Computed values

According to r²SCAN, Ti27CuP16 (Cm, no. 8) has a nearest neighbours (Cu–P) of 2.30 Å and a nearest neighbours (Ti–P) of 2.39 Å. At the r²SCAN level, Co3Ga2Ge2 (Immm, no. 71) shows a nearest neighbours (Co–Ge) of 2.37 Å and a nearest neighbours (Co–Ga) of 2.42 Å. At the r²SCAN+rVV10 level, Sr6Bi3O2 (I4/mmm, no. 139) shows a nearest neighbours (Sr–O) of 2.43 Å and a nearest neighbours (Sr–Bi) of 3.41 Å. At the r²SCAN level, MoNi4Rh (F-43m, no. 216) shows a nearest neighbours (Ni–Ni) of 2.31 Å, a nearest neighbours (Mo–Ni) of 2.71 Å and a nearest neighbours (Ni–Rh) of 2.71 Å. At the r²SCAN level, YTiB4 (P6/mmm) shows a nearest neighbours (B–B) of 1.81 Å, a nearest neighbours (Ti–B) of 2.40 Å and a nearest neighbours (Y–B) of 2.71 Å. According to r²SCAN, CaIrCuSi2 (I-4m2, no. 119) has a nearest neighbours (Cu–Si) of 2.39 Å, a nearest neighbours (Ir–Si) of 2.39 Å and a nearest neighbours (Ca–Si) of 3.12 Å. At the r²SCAN level, BiMgO2F (P4mm, no. 99) shows a nearest neighbours (Mg–F) of 1.90 Å, a nearest neighbours (Mg–O) of 2.02 Å and a nearest neighbours (Bi–O) of 2.23 Å. At the r²SCAN level, HfNi9Ga2 (P4/mmm) shows a nearest neighbours (Ni–Ga) of 2.49 Å, a nearest neighbours (Ni–Ni) of 2.49 Å and a nearest neighbours (Hf–Ni) of 2.55 Å. According to r²SCAN, TiMo2Ge6 (C222) has a nearest neighbours (Ge–Ge) of 2.61 Å, a nearest neighbours (Mo–Ge) of 2.63 Å and a nearest neighbours (Ti–Ge) of 2.63 Å. At the r²SCAN level, Hf2MnCo5B2 (P4/mbm, no. 127) shows a nearest neighbours (Co–B) of 2.09 Å, a nearest neighbours (Hf–B) of 2.51 Å and a nearest neighbours (Mn–Co) of 2.52 Å. At the r²SCAN+rVV10 level, Rb2NaPbCl5 (Cmc21, no. 36) shows a nearest neighbours (Na–Cl) of 2.61 Å, a nearest neighbours (Pb–Cl) of 2.81 Å and a nearest neighbours (Rb–Cl) of 3.19 Å. According to r²SCAN, LaFe6Sn6 (P6/mmm, no. 191) has a nearest neighbours (Fe–Fe) of 2.75 Å, a nearest neighbours (Fe–Sn) of 2.75 Å, a nearest neighbours (Sn–Sn) of 2.88 Å and a nearest neighbours (La–Sn) of 3.10 Å. According to r²SCAN, Ca3Si5 (Fdd2, no. 43) has a nearest neighbours (Si–Si) of 2.34 Å and a nearest neighbours (Ca–Si) of 3.09 Å. At the r²SCAN level, MnCoPtZn (F-43m, no. 216) shows a nearest neighbours (Co–Zn) of 2.60 Å and a nearest neighbours (Mn–Pt) of 2.60 Å. At the r²SCAN+U level, rutile-type vanadium difluoride shows a nearest neighbours (V–F) of 2.08 Å. At the r²SCAN level, Cu5AgAu6 (Immm, no. 71) shows a nearest neighbours (Cu–Au) of 2.64 Å and a nearest neighbours (Ag–Au) of 2.81 Å. According to r²SCAN, Sc2InSn3 (I41/amd, no. 141) has a nearest neighbours (In–Sn) of 2.99 Å, a nearest neighbours (Sn–Sn) of 3.01 Å and a nearest neighbours (Sc–Sn) of 3.02 Å. According to r²SCAN, Sr3Ca3Ru4O14 (P1) has a nearest neighbours (Ru–O) of 1.94 Å, a nearest neighbours (Ca–O) of 2.28 Å and a nearest neighbours (Sr–O) of 2.36 Å. At the r²SCAN+U level, SrFeNpO5 (C2/c) shows a nearest neighbours (Fe–O) of 1.96 Å, a nearest neighbours (Np–O) of 2.00 Å and a nearest neighbours (Sr–O) of 2.47 Å. According to r²SCAN, ErAuAl (Pnma, no. 62) has a nearest neighbours (Au–Al) of 2.60 Å and a nearest neighbours (Er–Au) of 2.99 Å. At the r²SCAN level, Ta2Nb5Mo4 (C2/m, no. 12) shows a nearest neighbours (Nb–Mo) of 2.73 Å and a nearest neighbours (Ta–Mo) of 2.76 Å. At the r²SCAN level, La3Au4Si4 (Immm, no. 71) shows a nearest neighbours (Si–Si) of 2.40 Å, a nearest neighbours (Au–Si) of 2.47 Å, a nearest neighbours (La–Au) of 3.24 Å and a nearest neighbours (La–Si) of 3.27 Å. According to r²SCAN, Fe2NiGa inverse Heusler alloy has a nearest neighbours (Fe–Fe) of 2.48 Å, a nearest neighbours (Fe–Ga) of 2.48 Å and a nearest neighbours (Fe–Ni) of 2.48 Å. According to r²SCAN, Ba2CaZn3Ge4 (P-4m2, no. 115) has a nearest neighbours (Zn–Ge) of 2.55 Å, a nearest neighbours (Ca–Ge) of 2.86 Å and a nearest neighbours (Ba–Zn) of 3.49 Å.